KLuS2 (R-3m), at 2 GPa
functional: GGA-PBE
hole mass (harmonic mean over directions): 0.498 m_e